{"formula": "ZnTiMoO6", "sg": "P-421m, tetragonal", "xc": "r2SCANh, of the electrons alone, at long wavelengths", "double refraction": 0.103, "optical refractive index": 2.414}